Calculated properties

B3LYP-D4/C-PCM run on the aqueous cleavage of the Al-N bond of Al(OH)2(H2O)-NHAl(OH)2(H2O) (a cluster model of AlN) by H2SO4, 3 further explicit waters, etchant at 1 mol/L, its parts already together, a path on which the metal first binds the new group (remark: this method missed its lab check; the metal has fewer neighbors than in many solids, so may react far more easily than its film; the metal may hold too few waters; ωB97M-V's barriers on metals are below measured ones; forms with a further bridge, which can be much lower, were left out) finished: free energy rise between the two structures that determine the ωB97M-V barrier (25 °C) = 72.7 kJ/mol